Computed values

Ag4NiSc5 (space group P4/mmm) was studied in PET-OMat-S (machine-learned potential), where its lowest zone-centre optic mode frequency (negative when imaginary) equals 45.11 cm⁻¹.
GaPdY2 (space group P4/mmm) was studied in PET-OMat-S (machine-learned potential), where its lowest zone-centre optic mode frequency (negative when imaginary) equals 84.98 cm⁻¹.
Within GGA-PBEsol, SnAlS2 (space group I4/mcm) is found to have a lowest zone-centre optic mode frequency (negative when imaginary) of 60.22 cm⁻¹.
AlPdCoSc (space group F-43m) was studied in SevenNet-l3i5 (machine-learned potential), where its lowest zone-centre optic mode frequency (negative when imaginary) equals 105.9 cm⁻¹.
Y2Mg3 (space group P4/mmm) was studied in MEAM (force field), where its lowest zone-centre optic mode frequency (negative when imaginary) equals 50.92 cm⁻¹.
K2FrH3 (space group P-3m1) was studied in GGA-PBEsol, where its lowest zone-centre optic mode frequency (negative when imaginary) equals 44.22 cm⁻¹, its ε_∞ (isotropic average) equals 3.250, its n_∞ (orientational average) equals 1.803 and its n_e − n_o equals 0.000.
Within PET-OMAD-S (machine-learned potential), ZnCu2AuY4 (space group R-3m) is found to have a lowest zone-centre optic mode frequency (negative when imaginary) of 54.09 cm⁻¹.
SnTi4N2O (space group P-6m2) was studied in GGA-PBEsol, where its lowest zone-centre optic mode frequency (negative when imaginary) equals 87.40 cm⁻¹.
Within SevenNet-0 (machine-learned potential), ZnPtSrBa (space group R3m) is found to have a lowest zone-centre optic mode frequency (negative when imaginary) of 43.91 cm⁻¹.
MoNbO4 (space group I-4m2) was studied in PET-OMAD-S (machine-learned potential), where its lowest zone-centre optic mode frequency (negative when imaginary) equals 116.1 cm⁻¹.
MnCu2Ga (space group Fm-3m) was studied in GGA-PBEsol, where its lowest zone-centre optic mode frequency (negative when imaginary) equals 157.3 cm⁻¹.
W2Mo13 (space group P-1) was studied in MACE-MPA-0 (machine-learned potential), where its lowest zone-centre optic mode frequency (negative when imaginary) equals 125.8 cm⁻¹.
Within GGA-PBEsol, ordered CdSn0.5Ge0.5As2 (space group I-42m) is found to have a lowest zone-centre optic mode frequency (negative when imaginary) of 42.06 cm⁻¹.
Within PET-OMAD-S (machine-learned potential), GaAl2N2P (space group P3m1) is found to have a lowest zone-centre optic mode frequency (negative when imaginary) of 123.1 cm⁻¹.
Within MACE-MPA-0 (machine-learned potential), Ir3Ba2O8 (space group C2/m) is found to have a lowest zone-centre optic mode frequency (negative when imaginary) of 77.36 cm⁻¹.
BiMgBaH (space group P4/nmm) was studied in MACE-MPA-0 (machine-learned potential), where its lowest zone-centre optic mode frequency (negative when imaginary) equals 57.19 cm⁻¹.